Calculated properties

Q: What does HISS give for H_i near the amorphous SiO₂/amorphous InGaZnO₄ interface, model 2 (2.0 Å from interface 2 in a-SiO₂, bonded to 1 O for q = +1 and to 1 Ga + 1 In for q = -1) (remark: one site in one model; one charge is only metastable; its depth differs with its charge; the same calculation in HSE06 missed its lab check)?
A: The transition level above valence band of amorphous InGaZnO4 (+1/-1) is 3.97 eV.

Q: What does TASK give for O_i near the a-HfO₂/a-InGaZnO₄ interface (1.4 Å from interface 1 in a-InGaZnO₄, bonded to 1 O for q = +2 and to 1 Ga + 3 Zn for q = -2) (remark: one site in one model; a metastable level in HSE06; includes a wider rearrangement of the stack; the defect moves or rebonds away from this site; the same calculation in HSE06 missed its lab check)?
A: The transition level above valence band of amorphous InGaZnO4 (0/-1) is 1.26 eV.

Q: What does DFT-r2SCAN give for an O vacancy with added S near the interface of amorphous Al2O3 on amorphous InGaZnO4 (0.6 Å into the amorphous Al2O3 from interface 1) (remark: one site in one model; one charge is only metastable; the passivant doesn't stay bonded at the defect; includes a wider rearrangement of the stack; the same calculation in HSE06 missed its lab check)?
A: The transition level above valence band of amorphous InGaZnO4 (+3/+2) is 0.20 eV.